First-principles data

DFT-r2SCAN predicts that AlAs₂In₇P₃Sb₃ (space group Pm) has an alloy formation enthalpy from the Pm parent compounds In₈P₃As₂Sb₃ and Al₈P₃As₂Sb₃ of -1.201 meV/atom.